First-principles data

Within r2SCAN+SOC, Nb3Au (Pm-3n, cubic) is found to have a DOS near EF (about ±0.4 eV) of 1.134 states/eV per atom.
Zr substituting for Hf in ScHfP2 (I41/amd) (1 in 8) was studied in DFT-PBEsol, where its DOS near EF (about ±0.4 eV) equals 0.316 states/eV per atom.
Within DFT-r2SCAN, Au18Cu17Ag (R3m, rhombohedral) is found to have a DOS near EF (about ±0.4 eV) of 0.300 states/eV per atom.
A copper dopant on a zinc site in Nb6WZn (I4/mmm, tetragonal) (1 out of 4) was studied in DFT-HSE06, where its DOS near EF (about ±0.4 eV) equals 0.832 states/eV per atom.
Nb5SnGe2 (Fmmm) was studied in DFT-r2SCAN, where its DOS near EF (about ±0.4 eV) equals 0.420 states/eV per atom.
Within DFT-PBEsol, Ta2Mo3 (P4/mmm, tetragonal) is found to have a DOS near EF (about ±0.4 eV) of 0.607 states/eV per atom.
Cr23C6-type Co23B6 was studied in DFT (LDA), where its DOS near EF (about ±0.4 eV) equals 1.180 states/eV per atom, its near-EF spin polarization equals -47.78 % and its largest local magnetic moment (spin contribution) equals 1.854 μB.
Within DFT-r2SCAN, a neutral manganese antisite on the germanium site (site 2 of 8) in Y4MnGe8 (Pmm2, orthorhombic) (26-atom supercell) (remark: doubtful) is found to have a DOS near EF (about ±0.4 eV) of 0.434 states/eV per atom, a near-EF spin polarization of -6.12 %, a net spin magnetisation per cell of 3.725 μB and a largest local magnetic moment (spin contribution) of 3.465 μB.
HfTa3C2As2 (P3m1, trigonal) was studied in rev-vdW-DF2, where its DOS near EF (about ±0.4 eV) equals 0.266 states/eV per atom.
Within r2SCAN+rVV10, a silver dopant on a nickel site (site 1 of 2) in Hf2TiPd2Ni2Sb4 (P1, triclinic) (1 out of 6) is found to have a DOS near EF (about ±0.4 eV) of 0.381 states/eV per atom.
Y4RhAl (F-43m, cubic) was studied in MS0, where its DOS near EF (about ±0.4 eV) equals 0.759 states/eV per atom.
A silver dopant on a gold site in PtPd2Au (C2/m, monoclinic) (1 out of 9) was studied in DFT-r2SCAN, where its DOS near EF (about ±0.4 eV) equals 1.197 states/eV per atom.
A gadolinium dopant on a titanium site (12-fold site) in Ti5Se4 (I4/m, tetragonal) (1 out of 15) was studied in DFT (LDA), where its DOS near EF (about ±0.4 eV) equals 0.811 states/eV per atom, its near-EF spin polarization equals -2.07 %, its net spin magnetisation per cell equals 7.482 μB and its largest local magnetic moment (spin contribution) equals 6.987 μB.
A neutral platinum antisite on the yttrium site (next to 5 Ga and 2 Pt) in Y4PtGa3 (Cm, monoclinic) (32-atom supercell) was studied in DFT-PBEsol (remark: doubtful: it relaxed to a cell whose proportions differ from the given one's by over 8%), where its DOS near EF (about ±0.4 eV) equals 0.748 states/eV per atom.
Within TPSS, Ti2CrGa2 (P4/mbm, tetragonal) is found to have a DOS near EF (about ±0.4 eV) of 0.840 states/eV per atom, a near-EF spin polarization of -35.58 % and a largest local magnetic moment (spin contribution) of 2.416 μB.
TiVSn2Se8 (P1, triclinic) was studied in HSE06+D3(BJ), where its DOS near EF (about ±0.4 eV) equals 0.313 states/eV per atom, its near-EF spin polarization equals 28.85 % and its largest local magnetic moment (spin contribution) equals 1.701 μB.